Relaxed structures from a DFT study of the reaction Si-H* + ZnEt2 → Si-ZnEt* + C2H6 (ligand exchange on a hydrogen-ended surface) on 4H-SiC(0001), with one H on each top Si atom

They can include metastable forms, forms that only their symmetry keeps from distorting, and reference structures, such as a clean host or a free molecule. Many lattices were held, and may come from another functional. Learned potentials proposed many of the starting structures, and made any amorphous part.

A slab (50 C, 28 H, 48 Si and 1 Zn atoms), relaxed in r2SCAN+rVV10 with the first 36 atoms held:
127
Lattice="10.6518 0 0 -5.3259 9.2248 0 0 0 27.5" pbc="T T F"
H 0 0 6
H 5.326 0 6
H 2.663 1.537 6
H 7.989 1.537 6
H 0 3.075 6
H 5.326 3.075 6
H -2.663 4.612 6
H 2.663 4.612 6
H 0 6.15 6
H 5.326 6.15 6
H -2.663 7.687 6
H 2.663 7.687 6
C 0 0 7.098
C 5.326 0 7.098
C 2.663 1.537 7.098
C 7.989 1.537 7.098
C 0 3.075 7.098
C 5.326 3.075 7.098
C -2.663 4.612 7.098
C 2.663 4.612 7.098
C 0 6.15 7.098
C 5.326 6.15 7.098
C -2.663 7.687 7.098
C 2.663 7.687 7.098
Si 3.551 0 7.729
Si 8.877 0 7.729
Si 0.888 1.537 7.729
Si 6.214 1.537 7.729
Si -1.775 3.075 7.729
Si 3.551 3.075 7.729
Si 0.888 4.612 7.729
Si 6.213 4.612 7.729
Si -1.775 6.15 7.729
Si 3.551 6.15 7.729
Si -4.438 7.687 7.729
Si 0.888 7.687 7.729
C 3.551 0.001 9.616
C 8.877 0 9.616
C 0.888 1.538 9.616
C 6.214 1.537 9.616
C -1.775 3.074 9.616
C 3.551 3.075 9.616
C 0.887 4.613 9.616
C 6.214 4.612 9.615
C -1.776 6.15 9.616
C 3.55 6.15 9.615
C -4.438 7.688 9.615
C 0.887 7.687 9.616
Si 0.001 0 10.244
Si 5.326 0 10.245
Si 2.663 1.538 10.245
Si 7.989 1.537 10.245
Si 0 3.075 10.245
Si 5.327 3.075 10.243
Si -2.663 4.612 10.244
Si 2.663 4.613 10.244
Si -0.001 6.15 10.245
Si 5.326 6.15 10.242
Si -2.663 7.688 10.244
Si 2.663 7.687 10.244
C 0.002 0.001 12.126
C 5.326 0 12.13
C 2.664 1.538 12.129
C 7.989 1.536 12.129
C 0 3.075 12.129
C 5.327 3.075 12.126
C -2.663 4.611 12.126
C 2.662 4.613 12.126
C -0.001 6.15 12.13
C 5.326 6.15 12.121
C -2.663 7.689 12.126
C 2.662 7.686 12.126
Si 1.776 0 12.761
Si -0.887 1.537 12.762
Si 4.439 1.538 12.763
Si 1.776 3.076 12.762
Si 7.101 3.075 12.76
Si -0.889 4.613 12.762
Si 4.44 4.615 12.758
Si 1.775 6.15 12.761
Si 7.099 6.15 12.758
Si -0.889 7.687 12.763
Si 4.44 7.685 12.759
Si 1.776 9.224 12.762
C 4.438 4.612 14.642
C -3.55 6.15 14.642
C 4.438 7.688 14.644
C 1.775 0 14.656
C 7.101 0 14.657
C -0.887 1.538 14.656
C 4.439 1.537 14.658
C 1.775 3.075 14.657
C 7.1 3.076 14.656
C -0.888 4.612 14.657
C 1.776 6.15 14.656
C -0.888 7.687 14.658
Si 5.326 0 15.274
Si 2.663 1.537 15.272
Si 7.989 1.539 15.271
Si 0 3.075 15.273
Si 5.322 3.082 15.262
Si -2.667 4.619 15.262
Si 2.67 4.612 15.262
Si 0.001 6.149 15.272
Si 5.326 6.15 15.323
Si -2.667 7.681 15.264
Si 2.67 7.688 15.263
Si 5.323 9.219 15.264
H 5.328 0 16.764
H 2.663 1.538 16.763
H 7.989 1.54 16.762
H 0 3.075 16.764
H 5.32 3.102 16.758
H 2.686 4.618 16.758
H 7.968 4.63 16.758
H 0.002 6.148 16.764
H -2.685 7.669 16.759
H 2.685 7.681 16.759
H 5.321 9.202 16.759
Zn 5.338 6.127 17.681
C 5.348 6.068 19.617
H 4.331 4.144 19.877
H 6.34 5.72 19.931
H 3.253 5.531 19.958
H 5.259 7.095 19.993
C 4.255 5.18 20.222
H 4.308 5.158 21.316

A slab (50 C, 28 H, 48 Si and 1 Zn atoms), relaxed in r2SCAN+rVV10 with the first 36 atoms held:
127
Lattice="10.6518 0 0 -5.3259 9.2248 0 0 0 27.5" pbc="T T F"
H 0 0 6
H 5.326 0 6
H 2.663 1.537 6
H 7.989 1.537 6
H 0 3.075 6
H 5.326 3.075 6
H -2.663 4.612 6
H 2.663 4.612 6
H 0 6.15 6
H 5.326 6.15 6
H -2.663 7.687 6
H 2.663 7.687 6
C 0 0 7.098
C 5.326 0 7.098
C 2.663 1.537 7.098
C 7.989 1.537 7.098
C 0 3.075 7.098
C 5.326 3.075 7.098
C -2.663 4.612 7.098
C 2.663 4.612 7.098
C 0 6.15 7.098
C 5.326 6.15 7.098
C -2.663 7.687 7.098
C 2.663 7.687 7.098
Si 3.551 0 7.729
Si 8.876 0 7.729
Si 0.888 1.537 7.729
Si 6.214 1.537 7.729
Si -1.775 3.075 7.729
Si 3.551 3.075 7.729
Si 0.888 4.612 7.729
Si 6.214 4.612 7.729
Si -1.775 6.15 7.729
Si 3.551 6.15 7.729
Si -4.438 7.687 7.729
Si 0.888 7.687 7.729
C 3.551 0.001 9.616
C 8.877 -0.001 9.616
C 0.888 1.538 9.616
C 6.214 1.537 9.616
C -1.775 3.074 9.616
C 3.551 3.075 9.616
C 0.888 4.612 9.616
C 6.214 4.612 9.615
C -1.775 6.15 9.616
C 3.551 6.15 9.615
C -4.438 7.688 9.615
C 0.888 7.687 9.616
Si 0.001 0 10.244
Si 5.326 0 10.245
Si 2.664 1.538 10.245
Si 7.99 1.537 10.245
Si 0 3.075 10.245
Si 5.327 3.075 10.244
Si -2.663 4.612 10.244
Si 2.663 4.613 10.245
Si 0 6.15 10.245
Si 5.326 6.15 10.242
Si -2.663 7.688 10.243
Si 2.663 7.687 10.245
C 0.002 0 12.127
C 5.326 0 12.129
C 2.664 1.539 12.129
C 7.99 1.536 12.129
C 0.001 3.075 12.129
C 5.327 3.075 12.126
C -2.663 4.611 12.125
C 2.663 4.614 12.127
C -0.001 6.15 12.129
C 5.326 6.15 12.121
C -2.663 7.689 12.125
C 2.662 7.686 12.127
Si 1.776 0 12.76
Si -0.887 1.537 12.762
Si 4.439 1.539 12.763
Si 1.777 3.076 12.763
Si 7.101 3.075 12.76
Si -0.888 4.612 12.761
Si 4.44 4.615 12.76
Si 1.776 6.15 12.762
Si 7.099 6.15 12.756
Si -0.889 7.687 12.762
Si 4.44 7.685 12.76
Si 1.776 9.223 12.763
C 4.438 4.612 14.644
C -3.55 6.15 14.638
C 4.438 7.688 14.646
C 1.775 -0.001 14.655
C 7.101 0 14.657
C -0.887 1.538 14.656
C 4.439 1.537 14.658
C 1.775 3.075 14.657
C 7.1 3.076 14.655
C -0.888 4.612 14.656
C 1.776 6.15 14.657
C -0.888 7.687 14.657
Si 5.326 -0.001 15.273
Si 2.663 1.537 15.271
Si 7.989 1.539 15.271
Si 0 3.075 15.272
Si 5.322 3.081 15.263
Si -2.667 4.619 15.258
Si 2.67 4.613 15.264
Si 0.001 6.149 15.271
Si 5.327 6.15 15.324
Si -2.667 7.68 15.26
Si 2.67 7.688 15.266
Si 5.323 9.219 15.264
H 2.663 1.536 16.762
H 7.989 1.541 16.762
H -0.001 3.076 16.763
H 5.322 3.099 16.759
H 2.684 4.617 16.759
H 7.967 4.634 16.755
H -0.001 6.149 16.762
H -2.685 7.666 16.757
H 2.683 7.682 16.76
H 0 9.224 16.764
H 5.323 9.204 16.759
Zn 5.462 6.124 17.677
H 7.597 4.906 19.567
C 5.748 6.08 19.591
H -2.787 6.644 19.55
H 5.121 5.29 20.022
C 7.221 5.857 19.956
H 5.385 7.022 20.02
H -3.277 5.845 21.041

A slab (50 C, 28 H, 48 Si and 1 Zn atoms), relaxed in r2SCAN+rVV10 with the first 36 atoms held:
127
Lattice="10.6518 0 0 -5.3259 9.2248 0 0 0 27.5" pbc="T T F"
H 0 0 6
H 5.326 0 6
H 2.663 1.537 6
H 7.989 1.537 6
H 0 3.075 6
H 5.326 3.075 6
H -2.663 4.612 6
H 2.663 4.612 6
H 0 6.15 6
H 5.326 6.15 6
H -2.663 7.687 6
H 2.663 7.687 6
C 0 0 7.098
C 5.326 0 7.098
C 2.663 1.537 7.098
C 7.989 1.537 7.098
C 0 3.075 7.098
C 5.326 3.075 7.098
C -2.663 4.612 7.098
C 2.663 4.612 7.098
C 0 6.15 7.098
C 5.326 6.15 7.098
C -2.663 7.687 7.098
C 2.663 7.687 7.098
Si 3.551 0 7.729
Si 8.877 0 7.729
Si 0.888 1.537 7.729
Si 6.214 1.537 7.729
Si -1.775 3.075 7.729
Si 3.551 3.075 7.729
Si 0.888 4.612 7.729
Si 6.213 4.612 7.729
Si -1.775 6.15 7.729
Si 3.551 6.15 7.729
Si -4.438 7.687 7.729
Si 0.888 7.687 7.729
C 3.551 0.001 9.616
C 8.877 0 9.616
C 0.888 1.538 9.616
C 6.214 1.537 9.616
C -1.775 3.074 9.616
C 3.551 3.075 9.616
C 0.888 4.613 9.616
C 6.214 4.612 9.615
C -1.775 6.15 9.616
C 3.55 6.15 9.615
C -4.438 7.688 9.615
C 0.887 7.687 9.616
Si 0.001 0.001 10.243
Si 5.326 0 10.245
Si 2.664 1.538 10.245
Si 7.989 1.537 10.245
Si 0 3.075 10.245
Si 5.327 3.075 10.244
Si -2.663 4.612 10.244
Si 2.663 4.613 10.245
Si 0 6.15 10.245
Si 5.326 6.15 10.242
Si -2.663 7.688 10.243
Si 2.662 7.687 10.243
C 0.002 0.001 12.125
C 5.326 0 12.129
C 2.664 1.539 12.129
C 7.99 1.537 12.129
C 0.001 3.075 12.129
C 5.327 3.075 12.127
C -2.663 4.611 12.126
C 2.663 4.613 12.127
C 5.326 6.15 12.121
C -0.001 6.15 12.129
C -2.663 7.689 12.125
C 2.662 7.686 12.125
Si 1.776 0 12.76
Si -0.887 1.537 12.761
Si 4.439 1.539 12.763
Si 1.776 3.076 12.762
Si 7.101 3.075 12.761
Si -0.888 4.612 12.762
Si 4.44 4.615 12.76
Si 7.099 6.15 12.757
Si 1.776 6.15 12.761
Si -0.889 7.688 12.762
Si 4.44 7.685 12.756
Si 1.776 9.224 12.762
C 4.439 4.612 14.646
C -3.549 6.149 14.641
C 4.438 7.688 14.638
C 1.775 -0.001 14.655
C 7.101 0 14.657
C -0.887 1.538 14.656
C 4.439 1.537 14.658
C 1.776 3.075 14.656
C 7.101 3.076 14.656
C -0.887 4.612 14.656
C 1.777 6.15 14.655
C -0.888 7.687 14.657
Si 5.326 0 15.273
Si 2.662 1.537 15.271
Si 7.989 1.538 15.271
Si 0.001 3.075 15.272
Si 5.323 3.081 15.266
Si -2.667 4.619 15.262
Si 2.67 4.613 15.263
Si 0.001 6.15 15.271
Si 5.328 6.151 15.323
Si -2.667 7.681 15.261
Si 2.672 7.687 15.261
Si 5.322 9.218 15.259
H 2.66 1.535 16.762
H 7.991 1.538 16.762
H 0.002 3.076 16.762
H 5.32 3.096 16.761
H 2.681 4.619 16.758
H 7.971 4.631 16.758
H 0.003 6.15 16.762
H -2.686 7.67 16.758
H 2.693 7.679 16.757
H -0.001 9.223 16.763
H 5.319 9.195 16.756
Zn 5.328 6.286 17.676
C 5.294 6.561 19.593
H 4.145 8.426 19.561
H -4.766 8.67 19.583
H 4.497 5.939 20.019
H 6.232 6.187 20.021
C 5.082 8.033 19.966
H 5.049 8.178 21.052
